Task: estimate the r2SCAN meta-GGA result for Th₄PdAg (I422).
Answer: bulk modulus 81 GPa

Q: What does r2SCAN meta-GGA give for Al₁₅Sn₈MoO₃₂ (P1)?
A: The bulk modulus is 60 GPa.

Q: What does r2SCAN+rVV10 give for 2H-tantalum(IV) sulfide (P6₃/mmc) (without spin polarization)?
A: The bulk modulus is 54 GPa.

Q: What does r2SCAN+rVV10 give for AuGeTe (Pmn2₁)?
A: The bulk modulus is 38 GPa.

Task: estimate the r2SCAN+rVV10 result for Na2MgAlF7 (Imma).
Answer: bulk modulus 74 GPa

Q: What does r2SCAN meta-GGA give for Sr₄Nb₅O₁₅ (C2/c)?
A: The bulk modulus is 179 GPa.

Q: What does r2SCAN meta-GGA give for SrCd4Sn2 (Cmmm)?
A: The bulk modulus is 48 GPa.

Q: What does r2SCAN+rVV10 give for Tb3InS (Pnma)?
A: The bulk modulus is 70 GPa.

Q: What does r2SCAN+U+rVV10 give for MgMo2O4 (Fd-3m)?
A: The bulk modulus is 161 GPa.

Task: estimate the r2SCAN+U result for TiV₂O₆ (Cm).
Answer: bulk modulus 151 GPa

Q: What does r2SCAN meta-GGA give for La₂CrO₆ (C2/c)?
A: The bulk modulus is 109 GPa.

Q: What does r2SCAN meta-GGA give for ordered UGe₁.₅Si₁.₅ (Pmmm)?
A: The bulk modulus is 99 GPa.